First-principles data

formula & symmetry & case & method & remark & result \\
\hline
ScSiTe3 & P-31m & - & r²SCAN+D3(BJ)+SOC & - & hole mass (harmonic mean over directions) 0.276 m_e \\
Ba3SnTe4 & Pmm2 & - & GAM & doubtful & hole mass (harmonic mean over directions) 0.616 m_e \\
Al6Si5 & R-3c & external pressure of 20 GPa & vdW-DF3-opt2 & doubtful: the gap is so narrow that the bands may be inverted & hole mass (harmonic mean over directions) 0.350 m_e \\
Zn2InPN4 & I-4 & - & v2-sregTM & doubtful & hole mass (harmonic mean over directions) 1.007 m_e \\
Ag2TiS2Te & Cmc21 & - & MS0 & - & hole mass (harmonic mean over directions) 0.681 m_e \\
HfSn2SSe5 & P3m1 & - & SCAN & - & hole mass (harmonic mean over directions) 0.537 m_e \\
Sr3Al2O6 & I4/mmm & -2.4% biaxial strain in the (100) plane & DFT-r2SCAN & - & hole mass (harmonic mean over directions) 1.090 m_e; energy relative to the unstrained cell 9.796 meV/atom; mean in-plane stress, positive in tension -5.114 GPa \\
CH3F2NOS & P-1 & external pressure of 2 GPa & r²SCAN+D4 & doubtful & hole mass (harmonic mean over directions) 5.344 m_e \\
ZnSc2SnN4 & Pm & lattice parameters set to ZnGa2SnN4 values & DFT-r2SCAN & - & hole mass (harmonic mean over directions) 1.098 m_e \\
Ga2B2N3As & Imm2 & lattice parameters set to Al2B2N3As values & DFT-r2SCAN & - & hole mass (harmonic mean over directions) 0.556 m_e \\
Mg2HgZnSeTe3 & Pmm2 & - & DFT-PBEsol & - & hole mass (harmonic mean over directions) 0.233 m_e; shear modulus (Hill average) 14.77 GPa; Young's modulus (Hill average) 39.78 GPa; Poisson's ratio (Hill average) 0.346; longitudinal speed of sound in a polycrystal 3.454 km/s \\
NaNbO2 & P-6m2 & - & DFT-PBEsol & - & hole mass (harmonic mean over directions) 0.683 m_e \\